rev-vdW-DF2 predicts that a sheet of ZrTiS2Se2 (P2/m) (1 layer) has a heat of formation of -1.34 eV/atom.

hybrid DFT (HSE06) predicts that YNi2CuGa4 (R-3m) (remark: doubtful: it includes the strain energy of another functional's geometry) has a heat of formation of -0.45 eV/atom.

DFT (LDA) predicts that tetragonal Sc₂Rh₄Ag₂B (#139) has a heat of formation of -0.61 eV/atom.

SevenNet-0 (machine-learned potential) predicts that cubic Y₂ZnAl (#225) has a heat of formation of -0.42 eV/atom.

MACE-MPA-0 (machine-learned potential) predicts that cubic Ca₂SiGeO₆ (#225) has a heat of formation of -2.63 eV/atom.

DFT (PBEsol) gives monoclinic Pt₁₀In₅Ga (#10) a heat of formation of -0.45 eV/atom.

TM gives tetragonal BaAg₂Zn₂ (#139) (remark: doubtful: it includes the strain energy of another functional's geometry) a heat of formation of -0.09 eV/atom.

DFT (PBEsol) predicts that orthorhombic In₂PAs (#29) has a heat of formation of -0.10 eV/atom.

DFT (r2SCAN) predicts that monoclinic In₄TeS₃ (#6) has a heat of formation of -0.61 eV/atom.

PET-OMat-S+D3(BJ) (machine-learned potential) gives triclinic Ba₄Cu₄TeSSe₄ (#2) a heat of formation of -1.09 eV/atom.

PET-OMAD-S (machine-learned potential) predicts that orthorhombic Sc₅ZrRh₆ (#65) has a heat of formation of -0.98 eV/atom.

hybrid DFT (HSE06) predicts that hexagonal Ti₃FeAl₃Si₂ (#189) has a heat of formation of -0.40 eV/atom.

DFT (PBEsol) gives orthorhombic Bi₂S₂Se (#71) a heat of formation of -0.32 eV/atom.

DFT (r2SCAN) gives orthorhombic CuAgSb₂S₄ (#31) a heat of formation of -0.28 eV/atom.

DFT (r2SCAN) predicts that WO3 (Pbcn) has a heat of formation of -2.31 eV/atom. In experiments on WO3 (P21/c), the formation enthalpy is -200.84 kcal/mol (298 K).

TM predicts that tetragonal CaHfIr (#129) (remark: doubtful: it includes the strain energy of another functional's geometry) has a heat of formation of -0.47 eV/atom.